DFT results

compound	symmetry	case	theory	remark	result
OSG (SiCOH) with a Si-CH₂-Si to Si-O-Si ratio of 1:3 (Si₃₂C₁₆O₄₈H₃₂ cell)	-	one NO molecule, at one cell's bottleneck, in a ring of 8 Si, 2 C and 6 O atoms, centred 1.35 Å from the nearest atom of the undisturbed glass, closest contact O to H 2.33 Å	rev-vdW-DF2 on r2SCAN+rVV10 geometries	not checked against measurements; the glass is a bond-switching model; the search can miss sites where the gas takes an electron or reacts; a lower site may be missing	migration barrier from the lowest-energy site to the highest saddle point on the most favorable path through the glass 0.75 eV
a shorted capacitor of wurtzite Al0.75Sc0.25N (0001) between Zr-ended ZrN(111) electrodes	-	8 cation planes thick, ordered alloy with zigzag chains of the rarer cation, rock-salt ZrN strained to fit the film, abrupt single-domain model, at the interface that the polarization points toward	r2SCAN+rVV10	not checked against measurements	2D density of Sc(film)···Zr(electrode) close contacts 8.4 per nm²; d_min(Sc_film–Zr_electrode) 3.21 angstrom; interatomic distance averaged over Sc(film)···Zr(electrode) contacts 3.23 angstrom
clean GaN(101̄0)	-	etch step (*N)2(*NCl)GaCl → the surface without it + GaCl(g) (GaCl leaving; once the site has reacted with 1 Cl2), 0.99 nm² cell	RPBE//r2SCAN+rVV10	not checked against measurements; the product is barely a minimum	E_des of the gaseous product 2.00 eV
amorphous InGaZnO4 (cooled at 3 K/ps)	-	O atom (neighbours Zn at 1.84 Å (which has 4 O), Zn at 1.91 Å (4 O), In at 2.03 Å (5 O); 2.3 Å from the defect) at an O vacancy holding one H (charge -1; as H on metal; the missing O was bonded to 2 In and 1 Zn; nearest metals In at 1.8 Å, In at 1.8 Å, Zn at 2.0 Å, Ga at 3.0 Å and Ga at 3.4 Å)	DFT-r2SCAN	not checked against measurements; a learned potential made the glass; metals trap two of the electrons, and in HSE06 such forms are almost never as stable as charge +1; without the cell's charged background, about 0.2 eV higher per unit of positive charge; with the core hole its sign may differ	initial-state oxygen 1s core-electron binding energy minus its mean value in the film without defects -0.89 eV; initial-state ΔBE(O 1s) vs. the same atom without the defect -0.59 eV
gas-phase dissociative ionization e⁻ + TiCpCl2 → TiCl2 + Cp⁺ + 2 e⁻	-	-	ωB97M-V//ωB97X-D3(BJ)	not checked against measurements; unsure, as CCSD(T) disagrees	reaction threshold energy from thermochemistry at 0 K 12.26 eV
bare TiN(100)	-	reaction RuCp2 → C10H9Ru* + H* (by C-H scission, on the surface's metal atoms; RuCp2 = bis(cyclopentadienyl)ruthenium) at a full inhibitor layer of pyridine (bound by pyridine → C5H4N* + ½ H2; 4.5 per nm²), less one molecule per cell,, 1.78 nm² cell	optB88-vdW//r2SCAN+rVV10	not checked against measurements; a higher saddle may lie on the way; from a constrained structure, not a true saddle; other bonds change too; the inhibitors move aside, over an unknown barrier	ΔETS (vs. separated reactants) 2.73 eV; transition-state energy relative to the adsorbed state 3.45 eV; change in transition-state energy on inhibition, inhibited minus uninhibited, most favourable site on each surface 2.06 eV
reaction SiClI₃(g) + e⁻ → SiClI₂(g) + I⁻(g)	-	-	PBE0-D3(BJ)//ωB97X-D3(BJ)	not checked against measurements	reaction threshold energy from thermochemistry at 0 K -0.11 eV
monoclinic hafnium oxide	P2₁/c	Zr at the Hf position (Zr_Hf), neutral, 1e20 defects/cm³, averaged over directions	PBEsol (partly with r2SCAN force constants) + T-matrix and Boltzmann transport	the same calculation in r2SCAN missed its lab check; the host's anharmonic force constants fit less well than usual	lattice thermal conductivity at 300 K with a boundary scattering length of 20 nm 5.19 W/(m K); lattice thermal conductivity at 300 K with a boundary scattering length of 100 nm 8.17 W/(m K); lattice thermal conductivity at 300 K with a boundary scattering length of 1000 nm 11.4 W/(m K)
amorphous indium zinc oxide with an atomic In:Zn ratio of 1:1	-	In atom (neighbours O at 2.10, 2.11, 2.12, 2.13 and 2.16 Å; H at 2.09 Å; nearest metal Zn at 3.10 Å; 2.09 Å from the defect) at interstitial H (charge 0; as H on metal; nearest metals Zn at 1.7 Å, In at 2.1 Å, Zn at 2.4 Å, Zn at 2.9 Å and In at 3.0 Å)	DFT-r2SCAN	a learned potential made the glass; the structure isn't a minimum in HSE06; this method's Ga and In couplings were 30 to 70% too small in two measured radicals; the isotropic part lacks core polarization; this form is never the stable one in HSE06	isotropic ¹¹⁵In HFCC -206 MHz; ¹¹⁵In HFCC (smallest-magnitude principal component) -182 MHz; A_mid(¹¹⁵In) (hyperfine principal value of intermediate magnitude) -216 MHz; A_max(¹¹⁵In) (hyperfine principal value of largest magnitude) -219 MHz
aqueous Si-N acid hydrolysis of Si(NHSiH₃)(NH₂)₂-NH₂ (SiN cluster model) with H₃O⁺	-	3 further explicit waters, etchant at 1 mol/L, an alternative to the lowest path found, associative path	ωB97M-V/SMD//B3LYP-D4	this method missed its lab check; ωB97M-V's Si-N barriers are far below those from measured etch rates	maximum Gibbs energy rise from the reactants or any minimum to a later transition state at 25 °C 33.4 kJ/mol
pristine RuAl(110)	-	surface Ru atom (bonded to 6 Al and 4 Ru, and to Cl and Al of the adsorbate; 0.1 Å above the adsorbate-free surface's top heavy atom) beside reacted AlCl3 (split into AlCl2 (on Ru) and Cl (on Al and Ru)), coverage 1.00 per nm²	r2SCAN ΔSCF on r2SCAN+rVV10 geometries	its lab check passed, but had no case like this; its calibration, in a metal, may not carry over; other products may be lower	Ru 3d5/2 core-electron binding energy (CEBE) from EF on a scale anchored to one measured line 278.79 eV
dissociation of adsorbed CH₃NC into adsorbed CH₂NC and H on Ni(111)	-	-	harmonic transition-state theory on r2SCAN+rVV10//rev-vdW-DF2	the same calculation in rev-vdW-DF2 missed its lab check on barriers	base-10 logarithm of the forward reaction rate constant in s⁻¹ at 200 °C 1.3; base-10 logarithm of the forward reaction rate constant in s⁻¹ at 300 °C 3.0; base-10 logarithm of the forward reaction rate constant in s⁻¹ at 400 °C 4.2; log₁₀(k_−1/s⁻¹), reverse step, per site with θ = 1 for each reacting adsorbate, T = 300 °C 6.7